amorphous multicomponent oxide with In, Ga and Zn cations in a mole ratio of 3:1:2, O atom (bonded to 3 In; 2.47 Å from the defect) at an O vacancy (charge 0; the missing O was bonded to 3 In and 1 Ga; nearest metals In at 1.5 Å, Ga at 1.8 Å, In at 2.3 Å, In at 2.4 Å and Zn at 3.0 Å) | DFT-r2SCAN (remark: such values missed their lab check; a learned potential made the glass; it may ionize in a larger cell) | C_Q(¹⁷O) 3.98 MHz | quadrupole asymmetry parameter η 0.33
silanol-terminated SiO<sub>2</sub>(101) in the α-cristobalite structure, α<sub>OH</sub> = 4.9 OH/nm² (single silanols only), reaction O-WF5* + BH3 → O-WHF4* + BH2F (ligand swap with a co-reactant; following O-H* + WF6 → O-WF5* + HF; the grafted W is bonded to one O of the surface), 1.63 nm² slab cell | transition-state theory on ωB97M-V//r²SCAN+rVV10 (remark: not checked against measurements; a higher saddle may lie on the way; a lower path may exist; the products lie above the transition state; this method's largest rise lies between other states) | log10(rate/s⁻¹) per free site from the gas at 1 Torr, 100 °C 1.4 | log10(rate/s⁻¹) per free site from the gas at 1 Torr, 200 °C 1.3 | log10(rate/s⁻¹) per free site from the gas at 1 Torr, 300 °C 1.3 | log10(rate/s⁻¹) per free site from the gas at 1 Torr, 400 °C 1.3 | log10 of the surface reaction rate constant in s⁻¹, starting from the adsorbed state, at 100 °C 2.6 | log10 of the surface reaction rate constant in s⁻¹, starting from the adsorbed state, at 200 °C 4.7
B–N bond cleavage in B(NH<sub>2</sub>)<sub>2</sub>–NHB(NH<sub>2</sub>)<sub>2</sub> (cluster model of BN) by aqueous OH⁻, with 3 extra explicit water molecules and 1 M etchant, via an associative route | PBE0-D3(BJ)/SMD//B3LYP-D4 (remark: this method missed its lab check) | Gibbs free energy of the reactant complex relative to the separated reactants at 25 °C 28.3 kJ mol⁻¹ | ΔG‡(TS1) vs. separated reactants (B–O formation, 25 °C) 99.0 kJ mol⁻¹ | relative Gibbs energy of intermediate 1 (adduct, 25 °C, separated reactants = 0) 54.9 kJ mol⁻¹ | free energy of the hydrogen-transfer transition state TS2 with respect to the isolated reactants at 25 °C 69.4 kJ mol⁻¹ | Gibbs energy ΔG of the 2nd intermediate (addition complex) relative to the infinitely separated reactants at 25 °C 66.4 kJ mol⁻¹ | Gibbs energy ΔG of the B–N bond-breaking transition state TS3 at 25 °C referenced to infinitely separated reactants 75.3 kJ mol⁻¹
amorphous In-Ga-Zn oxide (In:Ga:Zn = 5:1:3), Zn atom (bonded to 5 O; to 4 O without the defect; 3.66 Å from the defect) at an O vacancy with one H 3.7 Å away (charge +1; as H on metal; the missing O was bonded to 3 In and 1 Zn; the metals nearest to the vacant site are Zn at 1.6 Å, In at 2.1 Å, In at 2.6 Å, Zn at 3.0 Å and In at 3.0 Å) | LAK on r²SCAN geometries (remark: such values missed their lab check; a learned potential made the glass) | ⁶⁷Zn quadrupolar coupling constant C_Q 35.6 MHz
Ti interstitial in hydrogenated amorphous silicon carbonitride (a-SiCN:H, 21 at.% H), ground-state site in each structural model, averaged over models | HSE06 on r²SCAN geometries (remark: not checked against measurements; the glass is a bond-switching model; the guest binds to a flaw of the glass in some cells) | (2+/+) charge transition level above the VBM 1.31 eV | (+/0) charge transition level above the VBM 1.40 eV
a single Ru adatom on Pt(111) under 1.5% of biaxial compression | RPBE (remark: not checked against measurements) | lowest hopping diffusion barrier 0.200 eV
adsorbate-free Mo(110), surface Mo atom (bonded to 10 Mo, and to 2 C and Ni of the adsorbate; 0.2 Å above the adsorbate-free surface's top heavy atom; one of 3 alike) beside intact adsorbed NiCp2, surface coverage 0.89 nm⁻² | RPBE ΔSCF on r²SCAN+rVV10 geometries (remark: its lab check passed, but had no case like this; partly dissociated, with a bond stretched by over 18%; at best metastable, as a reacted form is lower) | E<sub>B</sub>(Mo 3d5/2) (E<sub>F</sub> = 0, calibrated to one experimental line) 227.82 eV | Mo 3d5/2 core-level shift with respect to the substrate line -0.07 eV
aqueous [Mn(C6H4O2)2(H2O)]²⁻, distorted trigonal bipyramidal, sextet, ligand bound by 4 phenolic O; ligand, in any protonation state: catecholate | ωB97M-V/SMD//B3LYP-D4 with no outer waters | E<sub>HOMO</sub> -6.826 eV | lowest virtual orbital energy ε<sub>L</sub> (possibly a diffuse state) 0.910 eV | Gibbs energy of solvation in a continuum solvent -707.6 kJ mol⁻¹ | dipole moment (origin at the center of mass) 3.54 D
antipolar Pbca-HfO<sub>2</sub> with 6.25% of the host cations replaced by scandium and 1.56% of the oxygen sites left vacant to compensate, epitaxially strained to the (001) plane of the polar phase at +2% biaxial strain, in its own lowest-energy orientation, single Hf<sub>30</sub>Sc<sub>2</sub>O<sub>63</sub> SQS | DFT-r2SCAN (remark: not checked against measurements) | calculated energy gap (counting any defect levels) 4.12 eV
clean TiN(100) surface, surface Ti atom (bonded to 5 N, and to N of the adsorbate; 0.2 Å above the adsorbate-free surface's top heavy atom) beside the adsorbed product of the step Zr(NEtMe)4 → Zr(NEtMe)3* + NEtMe*, surface coverage 0.86 nm⁻² | PBEsol ΔSCF on r²SCAN+rVV10 geometries (remark: its lab check passed, but had no case like this; its calibration, in a metal, may not carry over; the product may have lower forms) | E<sub>B</sub>(Ti 2p3/2) (E<sub>F</sub> = 0, calibrated to one experimental line) 455.17 eV
surface-hydroxylated (0001) α-Al<sub>2</sub>O<sub>3</sub> (areal density of bridging OH = 15.3 nm⁻²), surface O atom (bonded to H and 2 Al, and to Zn of the adsorbate; 0.1 Å above the adsorbate-free surface's top heavy atom) beside the adsorbed product of the step O-H* + O-ZnEt* → (O)2Zn* + C2H6 (earlier: ZnEt2 binds at O-H and loses Et as C2H6), surface coverage 0.73 nm⁻² | r²SCAN on r²SCAN+rVV10 geometries (remark: the product may have lower forms) | Bader charge on O in the ground state -1.44 e | final-state Bader charge of O, including the core-hole charge -0.89 e
fully OH-passivated Si(111) (one group on each first-layer atom), gain peak (mostly the antisymmetric Si-O stretch of O bonded to two Si) in the infrared difference spectrum (after less before, reacting groups only, field normal to the surface, 20 cm-1 line width) of the step O-H* + SiMe3(NMe2) → O-SiMe3* + HNMe2, lateral cell size 1.2 nm² | r²SCAN+rVV10 (remark: an idealized termination; the product may have lower forms) | harmonic vibrational frequency 1089 cm⁻¹
amorphous Al2O3 on amorphous InGaZnO4, O atom (bonded to 1 N at 1.29 Å and 1 In at 2.21 Å with an angle of 122°; bonded to the added N; 4.1 Å into the amorphous InGaZnO4 from the interface) at an O vacancy with added N (charge +4; spin moment 1 μB; 3.4 Å into the amorphous InGaZnO4 from the interface) in a stack | HSE06 ΔSCF (remark: atoms' shifts narrowly missed their lab check; one small model of the interface; the mean of any spin-split line; includes a wider rearrangement of the stack; an unsure alignment; atoms move off their sites; the defect has rebonded away from its first site) | O 1s binding energy shift relative to the average inside the defect-free amorphous InGaZnO<sub>4</sub> 3.11 eV
Zn2SnO4 (space group P4122), As on O's site, on the 8d site with 3 Zn + 1 Sn neighbours at a mean 2.04 Å | DD-RSH-CAM | nearest-neighbour As–O distance, charge state +1 1.93 Å | As off-site displacement, q = +1 0.66 Å | nearest-neighbour As–Zn distance, charge state 0 2.33 Å | As off-site displacement, q = 0 0.40 Å | nearest-neighbour As–Zn distance, charge state -1 2.28 Å | As off-site displacement, q = -1 0.36 Å
[Ca(SO<sub>4</sub>)(OH)(H<sub>2</sub>O)<sub>5</sub>]⁻ in aqueous solution, distorted pentagonal bipyramidal, singlet, ligand bound by 1 sulfuryl O; ligand, in any protonation state: sulfate | ωB97M-V/SMD//B3LYP-D4 with no outer waters | E<sub>HOMO</sub> -9.685 eV | lowest virtual orbital energy ε<sub>L</sub> (possibly a diffuse state) 0.537 eV | Gibbs energy of solvation in a continuum solvent -424.6 kJ mol⁻¹ | dipole moment (origin at the center of mass) 20.74 D
substitutional bismuth on an tungsten site in a-Ta<sub>40</sub>W<sub>35</sub>Si<sub>25</sub>, site-averaged | RPBE on r²SCAN geometries (remark: not checked against measurements; a learned potential made the glass; some hops differ from the host atom's; only 1 site gave a value; sites were chosen for an easy hop of the host's atom) | energy gained on bringing a W vacancy from far away to a neighbouring site 0.34 eV | vacancy-hop activation energy relative to W self-diffusion (migration barrier difference minus binding energy) -2.76 eV
monoclinic HfO2 (space group P21/c), Nb on Hf's site next to Y on Hf's site, charge +1, spin 1/2, about C1 symmetry, nucleus: O with 3 Hf at 2.06 to 2.17 Å, 2.62 Å from the atom with the most spin | DFT-HSE06 | p-orbital spin population in the atom's PAW sphere 0.079 electrons
bimolecular surface step from Al(N(CH<sub>3</sub>)<sub>2</sub>)3* + Ti(CH<sub>3</sub>)Cl<sub>3</sub>* to Al(N(CH<sub>3</sub>)<sub>2</sub>)3Cl* + Ti(CH<sub>3</sub>)Cl<sub>2</sub>* on Al<sub>3</sub>Ti(110) terminated by Al atoms | r²SCAN+rVV10//rev-vdW-DF2 (remark: this method puts whole depositions too far uphill; may include the slab's own magnetism) | surface reaction energy ΔE, each adsorbate in its own cell 0.47 eV
amorphous multicomponent oxide with In, Ga and Zn cations in a mole ratio of 5:1:6, O atom (bonded to 3 In and 1 Zn; 2.91 Å from the defect) at an O vacancy holding two H (charge 0; as two H on metals; the missing O was bonded to 1 In and 2 Zn; nearest metals Zn at 1.9 Å, In at 2.1 Å, Zn at 2.1 Å, Zn at 2.8 Å and Zn at 3.0 Å) | DFT-r2SCAN (remark: not checked against measurements; a learned potential made the glass; includes a lasting rearrangement of the glass; with the core hole its sign may differ) | initial-state ΔBE(O 1s) vs. the O mean in the defect-free film 0.12 eV | defect-induced initial-state shift in the O 1s binding energy of the same atom 0.03 eV
Ir(acac)(CO)2 adsorbed on Ir(111) precovered with 5.0 C2H5 per nm², 1.61 nm² cell, acac: acetylacetonate | rev-vdW-DF2 (remark: a rough estimate, and no saddle) | molecular penetration barrier of the covering layer, gas-phase reference 0.83 eV
Mo3Si (space group Pm-3n), W migration by the vacancy mechanism, on Mo's site, paired with a vacancy of Mo | optB86b-vdW on r²SCAN geometries (remark: not checked against measurements) | vacancy–solute binding energy, positive for attraction 0.04 eV
ordered Mg<sub>0.5</sub>Zn<sub>0.5</sub>O (space group Pmc2<sub>1</sub>), substitutional Cr impurity at the Zn site (CrZn), ordered alloy, under the most favorable growth conditions for the defect, Δμ_Cr = -1.46 eV and Δμ_Zn = 0 eV relative to the elemental phases | r²SCAN with HSE06 band edges (remark: the host itself is unstable; the chemical potentials are unsure; not checked against measurements) | E<sub>f</sub>(q = +1, E<sub>F</sub> = E<sub>VBM</sub>) -1.29 eV | E<sub>f</sub>(q = 0, E<sub>F</sub> = E<sub>VBM</sub>) 2.25 eV
HfZrO4 (space group Pc), C on O's site next to C on O's site, polar orthorhombic phase, Hf and Zr in alternate (001) planes, charge +4, at a 4-fold site of O, C1 symmetry, atom: one of the defect's two C, with 1 C, 2 Zr, 2 Hf and 4 O as neighbours | DFT-r2SCAN (remark: the structure may be metastable in r2SCAN) | Einstein frequency along the stiffest axis (all other atoms fixed) 1098 cm⁻¹ | Einstein wavenumber along the intermediate principal axis (all other atoms fixed) 754 cm⁻¹ | Einstein wavenumber along the softest principal axis (all other atoms fixed) 469 cm⁻¹
the reaction CH3N(CH3)NH* → N(CH3)2* + NH* on Hf/N-terminated HfN(100) | r²SCAN+rVV10//rev-vdW-DF2 (remark: the same calculation in rev-vdW-DF2 missed its lab check) | transition-state energy relative to the adsorbed reactant 0.76 eV
the aqueous cleavage of the Ge-Si bond of Ge(SiH3)2(OH)-SiH3 (a cluster model of SiGe) by F⁻ with NH4⁺, 3 further explicit waters, etchant at 1 mol/L, its parts already together, direct path with no adduct | ωB97M-V/C-PCM//B3LYP-D4 (remark: this method missed its lab check; rough, as its top isn't a saddle; ωB97M-V's barriers for Ge and SiGe are far above those from measured etch rates) | effective activation Gibbs energy at 25 °C (maximum rise above the lowest preceding minimum, reactants included) 145.3 kJ mol⁻¹ | log10 of the Eyring rate constant per bond (s⁻¹) at 25 °C and 1 M preassociated etchant -12.7
Rh(hfac)(CO)2 adsorbed on Rh(211) precovered with 5.6 Al per nm², 1.78 nm² cell, hfac: hexafluoroacetylacetonate | rev-vdW-DF2 (remark: it may split as it lands) | shortest Rh_ads–Rh_surf distance 2.70 Å | shortest adsorbate-to-substrate C–Rh bond distance 1.94 Å | shortest adsorbate-to-substrate O–Al bond distance 1.91 Å | length of the longest Rh-C bond within the adsorbed species 2.22 Å | length of the longest C-O bond within the adsorbed species 1.40 Å | longest C–C bond in the adsorbed species 1.52 Å
Si diffusion along the coincidence interface of Cu(111) with bcc Ta(110), commensurate 14:10 supercell, rotated 10.2°, with Ta strained 3.1%/-2.7% | DFT-r2SCAN (remark: this method missed its lab check; an idealized interface) | relative energy of substitutional Si, referenced to the most stable Si state there 0.00 eV | substitutional silicon–copper vacancy pair energy relative to the most stable silicon state there 0.34 eV | interstitial or interstitialcy Si defect energy, with the most stable Si state there as zero 1.60 eV
reaction Ru(cod)(CO)3* → Ru(cyclo[CCH2CH2CHCHCH2CH2CH])(CO)3* + H* on Ru(0001) precovered with 7.5 O per nm², 1.59 nm² cell, cod: 1,5-cyclooctadiene | harmonic transition-state theory on rev-vdW-DF2 (remark: this method missed its lab check on clean surfaces' barriers; may be too fast, as any rise to the separated fragments isn't counted) | log10 γ (reaction probability per gas-phase collision with the surface, no blocking by the layer, 300 °C) 0.0
aqueous conversion of [Bi(C2H8N2)(OH)(H2O)4]²⁺ (distorted pentagonal bipyramidal, singlet, ligand bound by 2 amine N) to [Bi(C2H8N2)(OH)(H2O)3]²⁺ (octahedral, singlet, ligand bound by 2 amine N), balanced by liquid water; ligand, in any protonation state: ethylenediamine | LC-ωPBE-D3(BJ)/SMD//B3LYP-D4 with no outer waters (remark: not checked against measurements) | standard-state Gibbs free energy change (25 °C) -10.7 kJ mol⁻¹
titanium silicide (TiSi<sub>2</sub>) (space group Fddd), freestanding 3.1-nm-thick (111)-oriented thin film, thickness of 50 atomic layers, both outermost layers Si, each 0.28 Å from the subsurface Si layer as cut, lattice parameters ordered a < b < c | DFT-r2SCAN (remark: partly reconstructed from the ideal cut) | DOS at E<sub>F</sub> 0.399 states/(eV atom)
antiparallel bilayer of Sb2Te3 in AbCaB CbAcB stacking, sites labeled bottom to top, uppercase for anions and lowercase for cations | rev-vdW-DF2 (remark: not checked against measurements) | valence band edge E<sub>v</sub> relative to the vacuum above the top surface -4.895 eV | CBM energy referenced to the top-surface vacuum level -4.459 eV
amorphous oxide of In and Zn in the atomic ratio 1:2, O atom (of a hydroxyl; neighbours Zn at 2.05 Å (which has 4 O), In at 2.14 Å (5 O); H at 0.965 Å; 0.97 Å from the defect) at interstitial H (charge -1; as a hydroxyl; nearest metals Zn at 2.7 Å, In at 2.7 Å, Zn at 2.8 Å, Zn at 3.1 Å and Zn at 3.1 Å) | HSE06 ΔSCF on r²SCAN geometries (remark: a learned potential made the glass; it may ionize in a larger cell; metals trap two of the electrons, and in HSE06 such forms are almost never as stable as charge +1; includes a lasting rearrangement of the glass; without the cell's charged background, about 0.2 eV higher per unit of positive charge) | O 1s core-level shift (CLS) from the mean O binding energy in the pristine film 1.56 eV